First-principles data

Task: estimate the r2SCAN+rVV10 result for a 5-atom Re cluster on bare GaAs(110) (remark: this method missed its lab check; reactions weren't searched for, so a lower one may exist).
Answer: energy of the configuration with broken surface bonds relative to the lowest-energy intact one -4.21 eV

Task: estimate the r2SCAN+rVV10 result for 6-atom Co cluster supported on α-cristobalite SiO2(101) with a single-silanol density of 4.9 nm⁻² (remark: this method missed its lab check; reactions weren't searched for, so a lower one may exist).
Answer: energy of the configuration with broken surface bonds relative to the lowest-energy intact one -0.50 eV

Task: estimate the PBEsol result for a 6-atom nickel cluster adsorbed on θ-TaN(0001) whose next N sites are all filled by NH (remark: an idealized termination; the same calculation in r2SCAN+rVV10 missed its lab check; reactions weren't searched for, so a lower one may exist).
Answer: energy of the configuration with broken surface bonds relative to the lowest-energy intact one -3.13 eV

Q: What does r2SCAN+rVV10 give for a 6-atom Ta cluster on Pt(111) (remark: this method missed its lab check; reactions weren't searched for, so a lower one may exist)?
A: The energy of the configuration with broken surface bonds relative to the lowest-energy intact one is -3.06 eV.

Q: What does r2SCAN+rVV10 give for an adsorbed niobium cluster of 3 atoms on clean TaC(100) (remark: this method missed its lab check; reactions weren't searched for, so a lower one may exist)?
A: The energy of the configuration with broken surface bonds relative to the lowest-energy intact one is 0.03 eV.